Calculated properties

Crystal, Space group, System, Method, Remark, Result
CaPt4Si2, P42/mnm, "Hf substituting for Ca, 1 in 4", r2SCAN, -, DOS near EF (about ±0.4 eV) 0.406 states/eV per atom
InSc₂N₃, Pmmm, -, B1WC, -, theoretical max. energy gap near EF 1.764 eV; theoretical energy of the lowest unoccupied state relative to the highest occupied state 1.764 eV
SnGaCuSe₄, I4̄, "neutral vacant Se site (Va_Se), pure-element reservoirs, 35-atom supercell", PBEsol, -, energy of formation 1.63 eV
TiRuRhZn, -, "(110) film, about 9 Å thick, with Ag for the outermost Rh", PBEsol, -, avg. NN distance rNN 2.530 Å; geometric thickness (center to center of the outermost atoms) 6.915 Å; separation between a replacement atom and the closest atom in the rest of the thin film 2.591 Å
CuAlTe2, I-42d, "Re substituting for Cu, 1 in 10", r2SCAN, -, lattice parameter a 6.043 Å; length of lattice vector c 12.07 Å; mean distance between the dopant and its 4 nearest neighbours 2.604 Å; lattice volume change on a per-atom basis 0.566 %
Bi5SbS3Te6, -, "neutral S vacancy (site 2 of 3) in a sheet, 30-atom cell", HSE06, "doubtful: the cells may differ in a second way, such as a distortion that only some of them made, so their differences needn't come from the stated change", VBM depth below vacuum 5.31 eV
mercury selenide (HgSe), Pnma, "neutral Hg self-interstitial (Hgᵢ), in the mercury-rich limit, using a cell of 32 atoms", PET-OMat-S+D3(BJ) (machine-learned potential), -, energy of formation 0.99 eV
Al₂ZnCu₄Mn, P4/mmm, -, PBEsol, -, lattice parameter a 3.922 Å; length of lattice vector c 6.502 Å